DFT results

Calculations on Te substituting for Se (site 2 of 3) in Ti2SSe3 in P3m1 (1 in 12) with LDA yield a density of states within about 0.4 eV of the Fermi level of 0.330 states/eV per atom.